DFT results

double perovskite tricalcium tungstate, La_Ca, 4e site (0.23, 0.06, 0.74) by HSE06 hybrid DFT (remark: further charges may be stable) → 0–0 transition energy for hole capture starting from charge state 0 4.24 eV, lattice reorganization energy λ (h⁺ capture, initial q = 0) 0.94 eV, mean phonon energy Eph for capture of a hole by the 0 charge state 84 meV, S (Huang–Rhys, lower bound) for h⁺ capture at q = 0 11.3, classical barrier height Eb for nonradiative h⁺ capture at q = 0 2.89 eV, peak photon energy emitted if hole capture by the 0 charge state is radiative 3.30 eV
ordered Hf0.5Ti0.5O2 (space group P-1), Nb_Hf by HSE06 hybrid DFT → spectral width of the emission at T = 300 K (h⁺ capture, initial q = 0) 0.67 eV
La4Pd3Si (space group Pmm2), (010) surface, ending in La2Pd2 over La2PdSi by r2SCAN meta-GGA → electron work function 2.93 eV
CaB4O7 (space group Pmn21), O vacancy, site 2a at 0 0.78 0.6 by HSE06 hybrid DFT → (2+/0) defect level above the top of the valence band 4.01 eV, (2+/0) defect level below the bottom of the conduction band 4.58 eV, (0/-) defect level above the top of the valence band 5.93 eV, (0/-) defect level below the bottom of the conduction band 2.66 eV, (-/2-) defect level above the top of the valence band 6.14 eV, (-/2-) defect level below the bottom of the conduction band 2.45 eV
Mn6Ga2C (space group P4/mmm), (101)-oriented surface, top layer a half-occupied layer of Mn, then MnGa by r2SCAN meta-GGA → surface energy averaged over both terminations 1.77 J/m^2, azimuthally averaged mean surface stress (tensile > 0) 1.2 N/m
maricite-type AgMgVO4, Va_Ag by r2SCAN with HSE06 band edges (remark: further charges may be stable) → spectral width of the emission at T = 300 K (e⁻ capture, initial q = 0) 0.59 eV
ZnMn2F6 (space group P42/mnm), (110) surface, ending in 3 F over Zn2Mn4F6 by r2SCAN+U → atom-projected moment m of the Mn atoms closest to the surface 4.16 μ_B
calcium tin oxide (space group R-3), Li_Ca by r2SCAN with HSE06 band edges → spectral width of the emission at T = 300 K (e⁻ capture, initial q = 0) 0.64 eV
La6BO6N3 (space group Cmcm), (100)-oriented surface, top layer La6BO6N3, then La6BO6N3, from the bulk band edges by HSE06 hybrid DFT → electron affinity 1.54 eV
Mn(H2PO4)2·2H2O (space group P21/c), (011)-oriented surface, top layer a half-occupied layer of H4O2, then O, PO, H, HO, O, a half-occupied layer of H4O2 and H by r2SCAN+U+rVV10 → surface formation energy 0.54 J/m^2
germanium-I, H_i–Ga_Ge pair by HSE06 hybrid DFT → net spin moment at charge 0 0 μ_B
Mn0.125V1.875O5 (space group Pmmn), substitutionally disordered alloy by r2SCAN+rVV10 → mean atomic volume 12.3 A^3/atom